formula; space group; case; method; remark; z(O) − z(highest film atom) [angstrom]; smallest O adatom–Ag nearest-neighbour separation [angstrom]
cubic silver (Ag); Fm-3m; unsupported (111) film with a thickness of 0.71 nm, made, slab of 3 atomic layers, ordered O adlayer (6.9 atoms/nm²) on the top surface; r2SCAN; magnetic here, unlike the bulk, perhaps spuriously; 1.14; 2.10